First-principles data

Ba4ZnNb3O12 in Im-3m by r2SCAN => hydrostatic bulk modulus 158 GPa
Ga2AsS4 in P4/nnc by r2SCAN => hydrostatic bulk modulus 28.7 GPa
tetragonal Zr<sub>2</sub>La<sub>2</sub>O<sub>5</sub>Se<sub>2</sub> in I4/mmm, tetragonal by r2SCAN => hydrostatic bulk modulus 109 GPa
orthorhombic barium metaniobate (BaNb<sub>2</sub>O<sub>6</sub>) in Pmma, orthorhombic by r2SCAN => hydrostatic bulk modulus 141 GPa
Y6Ir2O in P21/c by r2SCAN => hydrostatic bulk modulus 75.3 GPa
tetragonal ZnLaCa in I4mm, tetragonal by r2SCAN => hydrostatic bulk modulus 29.8 GPa
LaNb7O12 in P21/c by r2SCAN => hydrostatic bulk modulus 179 GPa
Ag3Mg4Mo6O24 in P-1 by r2SCAN => hydrostatic bulk modulus 63.0 GPa
monoclinic Tl<sub>2</sub>Ta<sub>2</sub>HP<sub>7</sub>O<sub>24</sub> in P2<sub>1</sub>/m, monoclinic by r2SCAN => hydrostatic bulk modulus 32.3 GPa
tetragonal RuBa<sub>2</sub>N<sub>2</sub> in I4/mmm, tetragonal by r2SCAN => hydrostatic bulk modulus 60.9 GPa
triclinic C<sub>13</sub>H<sub>10</sub>Cl<sub>2</sub>O<sub>3</sub>S in P-1, triclinic by r2SCAN+rVV10 => hydrostatic bulk modulus 11.3 GPa
triclinic Sn<sub>2</sub>Hg<sub>3</sub>Ag<sub>4</sub>Se<sub>9</sub> in P1, triclinic by r2SCAN+rVV10 => hydrostatic bulk modulus 33.7 GPa